Calculated properties

AuZnP3 in C2/m, substitutional aluminum impurity at the zinc site, 25% Al-doped by vdW-DF-C09 -> density of states within about 0.4 eV of the Fermi energy 0.262 states/eV per atom
MgYTl in P-62m, substitutional aluminum impurity at the magnesium site, 16.7% Al-doped by SCAN -> density of states within about 0.4 eV of the Fermi energy 0.358 states/eV per atom